gas-phase dissociative ionization e⁻ + SnH2Et → SnH2 + C2H5⁺ + 2 e⁻ by CCSD(T)//ωB97X-D3(BJ) (remark: not checked against measurements) → thermodynamic threshold energy at 0 K 9.64 eV
gas-phase ion-pair formation e⁻ + SiI(NMe2)2 → SiI(NMe2)⁺ + NMe2⁻ + e⁻ by PBE0-D3(BJ)//ωB97X-D3(BJ) (remark: not checked against measurements) → thermodynamic threshold energy at 0 K 9.75 eV
gas-phase ion-pair formation e⁻ + Te(iPr)2 → Te(iPr)⁻ + iPr⁺ + e⁻ by ωB97M-V//ωB97X-D3(BJ) (remark: not checked against measurements) → thermodynamic threshold energy at 0 K 7.54 eV
gas-phase dissociative ionization e⁻ + IrMeCl3 → IrCl3 + CH3⁺ + 2 e⁻ by PBE0-D3(BJ)//ωB97X-D3(BJ) (remark: not checked against measurements) → thermodynamic threshold energy at 0 K 12.25 eV
gas-phase ion-pair formation e⁻ + c-C4H8 → C4H7⁺ (SMILES [CH]1CCC1) + H⁻ + e⁻, parent molecule: cyclobutane by B2GP-PLYP-D3(BJ)//ωB97X-D3(BJ) (remark: not checked against measurements) → thermodynamic threshold energy at 0 K 10.50 eV
gas-phase dissociative ionization e⁻ + GeH(vinyl) → GeH⁺ + C2H3 + 2 e⁻ by ωB97M-V//ωB97X-D3(BJ) (remark: not checked against measurements) → thermodynamic threshold energy at 0 K 10.83 eV
gas-phase dissociative electron attachment e⁻ + V(vinyl)Cl3 → VCl3 + C2H3⁻ by ωB97M-V//ωB97X-D3(BJ) (remark: not checked against measurements; unsure, as CCSD(T) disagrees) → thermodynamic threshold energy at 0 K 1.27 eV
the gas-phase dissociative electron attachment e⁻ + InMe(SMe) → In(SMe) + CH3⁻ by CCSD(T)//ωB97X-D3(BJ) (remark: not checked against measurements) → thermodynamic threshold energy at 0 K 0.77 eV
gas-phase electron-impact dissociative ionization Ru(NH2)3 + e⁻ → NH2⁺ + Ru(NH2)2 + 2e⁻ by B2GP-PLYP-D3(BJ)//ωB97X-D3(BJ) (remark: not checked against measurements; a ground state's spin is unsure) → thermodynamic threshold energy at 0 K 14.44 eV
F⁻ + TaF4(CO)⁺ ion-pair channel of gas-phase TaF5(CO) under electron impact by PBE0-D3(BJ)//ωB97X-D3(BJ) (remark: not checked against measurements) → thermodynamic threshold energy at 0 K 9.85 eV
gas-phase dissociative electron attachment e⁻ + MoCpH(CO)2 → MoH(CO)2⁻ + Cp by PBE0-D3(BJ)//ωB97X-D3(BJ) (remark: not checked against measurements; a ground state's spin is unsure) → thermodynamic threshold energy at 0 K 2.62 eV
the gas-phase dissociative electron attachment e⁻ + ZrCp(NMe2)3 → Zr(NMe2)3⁻ + Cp by r2SCAN-D4//ωB97X-D3(BJ) (remark: not checked against measurements) → thermodynamic threshold energy at 0 K 3.81 eV
gas-phase electron-impact dissociative ionization e + TiCl2Br2 → TiClBr2⁺ + Cl + 2e by CCSD(T)//ωB97X-D3(BJ) (remark: not checked against measurements; some of this molecule's thresholds have a large triples correction) → thermodynamic threshold energy at 0 K 12.60 eV
dissociation of an isolated ReO3Cl molecule into ReO2Cl and O⁻ upon capture of a free electron by ωB97M-V//ωB97X-D3(BJ) (remark: not checked against measurements) → thermodynamic threshold energy at 0 K 4.20 eV
gas-phase dissociative ionization e⁻ + MoCpCl(CO)3 → MoCpCl(CO)2 + CO⁺ + 2 e⁻ by ωB97M-V//ωB97X-D3(BJ) (remark: not checked against measurements; a ground state's spin is unsure) → thermodynamic threshold energy at 0 K 15.37 eV
H⁻ + IrH2⁺ ion-pair channel of gas-phase IrH3 under electron impact by CCSD(T)//ωB97X-D3(BJ) (remark: not checked against measurements) → thermodynamic threshold energy at 0 K 11.28 eV